## gaseous ZrF4(NH3), name: amminetetrafluorozirconium
PBE0-D3(BJ)//ωB97X-D3(BJ) results
remark: not checked against measurements; the ion is at best metastable; a dipole-bound anion wouldn't show in this basis
AEA: -0.02 eV

## gaseous GeMe(OH)2, name: dihydroxo(methyl)germanium
ωB97X-D3(BJ) results
vibrational zero-point energy: 1.727 eV